crystal; symmetry; case; theory; result
Au8 Fe2 Nb1; C2/m; -; HSE06; "density of states within about 0.4 eV of the Fermi energy 0.319 states/eV per atom; degree of spin polarisation around E_F -14.24 %; maximum local spin moment 3.431 μ_B"
Ir10 Nb1 Ta1; C2/m; -; LDA; density of states within about 0.4 eV of the Fermi energy 0.692 states/eV per atom
Mo2 Nb1 Se8 W1; P3m1; -; rVV10; "density of states within about 0.4 eV of the Fermi energy 0.255 states/eV per atom; arithmetic mean of the Voigt and Reuss shear moduli 28.64 GPa; VRH-averaged elastic modulus E 72.03 GPa; second-order elastic constant C11 155.5 GPa; second-order elastic constant C12 43.03 GPa; second-order elastic constant C13 14.01 GPa"
CoGe4; P3121; on the lattice of RuGe4; BEEF-vdW; density of states within about 0.4 eV of the Fermi energy 0.344 states/eV per atom
Ni1 Pt2 Zn1; I4/mmm; collinear AFM, moments changing sign from one (110) plane to the next; HISS; "density of states within about 0.4 eV of the Fermi energy 0.216 states/eV per atom; maximum local spin moment 1.430 μ_B"
Rh1 Sn4; P3_121; external pressure of 1.5 GPa; r2SCAN; density of states within about 0.4 eV of the Fermi energy 0.281 states/eV per atom
Bi6GeTe3Se2; C2/m; -; HSE06; density of states within about 0.4 eV of the Fermi energy 0.458 states/eV per atom
Ti7 W6; R-3m; -; AM05; density of states within about 0.4 eV of the Fermi energy 1.159 states/eV per atom